DFT results

Compound & Symmetry & Case & Functional & Remark & Result & expt. \\
\hline
GaGd$_{3}$O & Pm-3m, no. 221 & - & DFT-r2SCAN & not the ground state & net magnetic moment μ 4.44 μB per atom & - \\
AuScTe$_{2}$ & R-3m, no. 166 & - & OFR2 & doubtful: the gap is so narrow that the bands may be inverted & m$_{e}$* 0.26 m0 & - \\
rock-salt PbTe & Fm-3m & +0.75% uniaxial strain along [110] & AM05 & - & calculated E$_{g}$^dir 0.784 eV & unstrained PbTe (rocksalt, Fm-3m): smallest direct gap = 0.32 eV (300 K, direct) \\
Cr$_{3}$N & P-6m2, no. 187 & with the lattice vectors of Co$_{3}$N & WC & - & calculated E$_{gap}$ 0.00 eV & - \\
SrGeTa2O8 & C2/m & on the lattice of SrGeV2O8 & DFT-HSE06 & - & calculated E$_{g}$^dir 5.980 eV & - \\
Cs2O8IBr & I-4m2 & - & DFT-r2SCAN & without LO-TO splitting & highest phonon wavenumber at q = 0 (without LO–TO splitting) 891 1/cm & - \\
Pb3Ta2O8 & R-3m & - & DFT-r2SCAN & - & formation energy from the elements -2.16 eV atom⁻¹ & - \\
MgV$_{4}$C$_{2}$Sb & P-6m2, no. 187 & - & SevenNet-0 (machine-learned potential) & - & formation energy from the elements -0.30 eV atom⁻¹ & - \\